Simulation summary

LDA run on FeBi2 (I4/mcm), spins up-down-up-down (remark: doubtful) finished: energy relative to the parallel start = 204.2 meV per Fe atom
r²SCAN run on HfFe2 (Fd-3m, cubic), spins up-up-down-down (remark: doubtful) finished: energy relative to the parallel start = 402.4 meV per Fe atom